alpha-ThSi2-type LaGe2: calculated and measured properties

### Lattice constant a
| source | value | notes |
|---|---|---|
| expt. | 4.321 Å | α-ThSi2 type |
| GGA-PBE | 4.303 Å | calculated |
| r²SCAN | 4.303 Å | calculated |

### Lattice constant c
| source | value | notes |
|---|---|---|
| expt. | 14.209 Å | α-ThSi2 type |
| GGA-PBE | 15.78 Å | calculated |
| r²SCAN | 15.62 Å | calculated |

### Density
| source | value | notes |
|---|---|---|
| expt. | 7.059 g/cm³ | α-ThSi2 type, pycnometric |
| r2SCAN+rVV10 | 6.61 g/cm³ | calculated |
| r²SCAN | 6.52 g/cm³ | calculated |
| GGA-PBE | 6.458 g/cm³ | calculated |